Simulation summary

Q: What does r2SCAN give for Sc$_5$Si$_3$ in contact with Si(111)?
A: The areal energy density of the interface is 0.64 J m⁻².

Task: estimate the r2SCAN result for Ti$_3$Rh$_5$ in contact with ZnO(000-1).
Answer: areal energy density of the interface 0.72 J m⁻²

Task: estimate the r2SCAN result for ReB2 on InP(001).
Answer: areal energy density of the interface 2.35 J m⁻²

Task: estimate the r2SCAN result for HfRh3 on AlP(001).
Answer: areal energy density of the interface 0.20 J m⁻²

Task: estimate the r2SCAN result for HfRu on Si(111).
Answer: areal energy density of the interface 0.88 J m⁻²

Task: estimate the r2SCAN result for Ni$_2$Ge in contact with InGaAs$_2$(001).
Answer: areal energy density of the interface 0.77 J m⁻²

Q: What does r2SCAN give for ScPt$_3$ in contact with Cd$_2$SeTe(110)?
A: The areal energy density of the interface is 1.00 J m⁻².

Task: estimate the r2SCAN result for GdSi$_2$ in contact with Si(001), with Ga segregation.
Answer: areal energy density of the interface 0.70 J m⁻²

Q: What does r2SCAN give for MgRh in contact with ZnO(000-1)?
A: The areal energy density of the interface is -0.39 J m⁻².

Q: What does r2SCAN give for ZrGe$_2$ in contact with Si(001)?
A: The areal energy density of the interface is 0.50 J m⁻².

Q: What does r2SCAN give for ZrN in contact with SiGe(110)?
A: The areal energy density of the interface is 1.65 J m⁻².

Task: estimate the r2SCAN result for Pt in contact with ZnTe(001).
Answer: areal energy density of the interface 0.29 J m⁻²